PBEsol gives rhodium replacing nickel in Ni3Sn (space group P6_3/mmc, #194) (1 in 18) a density of states within about 0.4 eV of the Fermi level of 0.877 states/eV per atom.
r2SCAN+SOC predicts that Zr3Cu4Si4 (space group C2/m, #12) has a density of states within about 0.4 eV of the Fermi level of 0.398 states/eV per atom.